LiO<sub>2</sub>F (P4<sub>2</sub>/ncm) / SevenNet-l3i5+D3(BJ) (machine-learned potential) (remark: without LO-TO splitting) / highest Γ-point phonon frequency: 701 1/cm